Q: What does DD-PBE0 on HSE06 geometries give for the N–N complex (N_O–N_O) in monoclinic ZrO2 [P2_1/c] (charge +1, spin 1/2, on the O site with 3 Zr at a mean 2.09 Å and the O site with 3 Zr at a mean 2.09 Å, about C1 symmetry, nucleus: Zr with 6 O at 2.06 to 2.29 Å and 1 N at 2.21 Å, 2.21 Å from the atom with the most spin)?
A: The quadrupole coupling eQVzz/h of ⁹¹Zr is 20.8 MHz and the net spin on the atom (in its Voronoi cell) is 0.009 electrons.

Task: estimate the PBEsol on HSE06 geometries result for the Sc–H complex (Sc_Hf–H_i) in ordered Hf0.5Zr0.5O2 [Pc] (polar orthorhombic phase, Hf and Zr in alternate (001) planes, charge -1, spin 1/2, about C1 symmetry, nucleus: Zr with 7 O at 2.04 to 2.29 Å, 3.55 Å from the atom with the most spin) (remark: not checked against measurements; this charge is never the stable one).
Answer: quadrupole coupling eQVzz/h of ⁹¹Zr 20.3 MHz